Simulation summary

crystal & space group & system & functional & result \\
\hline
CuZn2InS4 & I-4 & - & HSE06 & mean atomic volume 20.7 Å^3/atom \\
ilmenite (TiFeO3) & - & (20-25)-oriented surface & r²SCAN & surface energy 1.02 J m⁻² \\
anti-ThCr2Si2-type BiLa2O2 & - & - & r²SCAN & reflectance difference between polarizations at 633 nm 24 points; red-green coordinate a* minus yellow-blue coordinate b* 38 \\
GaInAg2Te2Se2 & P1 & - & r²SCAN & bulk modulus B 48 GPa \\